Computed values

| Compound | Space group | Theory | EFG Vzz (Tl) [×10²¹ V/m²] | Quadrupole asymmetry parameter for thallium | EFG Vzz (Ag) [×10²¹ V/m²] | Quadrupole asymmetry parameter for silver | EFG Vzz (Hf) [×10²¹ V/m²] | Quadrupole asymmetry parameter for hafnium |
|---|---|---|---|---|---|---|---|---|
| TlAgHfSe3 | P2_1/m | r²SCAN+rVV10 | -4.73 | 0.72 | -1.59 | 0.70 | -9.33 | 0.65 |